According to DFT (r2SCAN), Nd2InTl (P4/mmm) has a calculated band-gap energy of 0.00 eV.

According to DFT (r2SCAN), Mo2SiP (No. 26) (SL with (m, n) = (1, 1)) has a ΔEf of -0.43 eV atom⁻¹.

At the DFT-LDA level, Pd2TeSeS2 (No. 4) (SL with (m, n) = (2, 2)) (remark: doubtful: it includes the strain energy of another functional's geometry) shows a ΔEf of -0.27 eV atom⁻¹.

According to DFT (PBEsol), ordered ZnS0.5Se0.5 (No. 122) has an average volume per atom of 20.7 Å³/atom.

At the RPA@r²SCAN level, Ta2Co3Ru (R-3m) (remark: doubtful: it includes the strain energy of another functional's geometry) shows a ΔEf of -0.14 eV atom⁻¹.

At the PET-MAD-S 1.6 (machine-learned potential) level, FrZnAs (No. 187) shows a bulk modulus K of 35 GPa.

At the DFT (PBEsol) level, LaAlTe2 (Pm) shows a calculated band-gap energy of 0.30 eV.

According to HSE06+D3, SiGeS4 (P-3m1) (2 + 2 superlattice) has an average volume per atom of 19.1 Å³/atom.

At the PET-MAD-S 1.6 (machine-learned potential) level, Mo2Ag2CuAl3 (No. 99) shows an average volume per atom of 15.2 Å³/atom.

At the DFT (r2SCAN) level, BaCaAg4Ge4 (No. 129) (SL with (m, n) = (2, 2)) shows an average volume per atom of 21.7 Å³/atom.

At the optPBE-vdW level, W6SnPb (Pm-3) (1 + 1 superlattice) shows an electronic density of states near the Fermi level (within about 0.4 eV) of 0.576 states/eV per atom, a Voigt–Reuss–Hill shear modulus of 88.40 GPa, a Hill-averaged Young's modulus of 235.0 GPa, a maximum zone-centre phonon frequency ω_max of the modelled cell of 199.9 cm^-1, a Poisson's ratio νH in the Hill approximation of 0.329 and a speed of sound (longitudinal, polycrystalline) of 4.520 km s⁻¹.

According to DFT (r2SCAN), CuNiAlB2 (No. 65) (SL with (m, n) = (1, 1)) has a crystal density of 5.765 g/cm³, an average distance from each atom to its closest neighbor of 2.004 angstrom, a lattice constant a of 3.012 angstrom, a b of 10.51 angstrom, a unit-cell parameter c of 6.219 angstrom and a Ni–neighbour distance averaged over the 6 closest atoms of 2.265 angstrom.